DFT results

MgSnO2 [Pmm2, no. 25], antimony on the tin site (site 1 of 2), 1-in-6 replacement / vdW-DF3-opt1 (remark: doubtful: it includes the strain energy of another functional's geometry) / substitutional energy: 1.44 eV
β-Nb2C [P-31m, no. 162], tin on the niobium site, 1-in-18 replacement / r2SCAN+SOC (remark: doubtful: it includes the strain energy of another functional's geometry) / substitutional energy: 3.24 eV
Ni3Al2 [Fdd2], Pd substituting for Ni (site 1 of 2), 1 in 18 / r2SCAN+rVV10 / substitutional energy: -0.24 eV
Ga4AlN2P3 [R3m, no. 160], silicon on the gallium site (site 3 of 4), 1-in-12 replacement / HSE06 / substitutional energy: 0.65 eV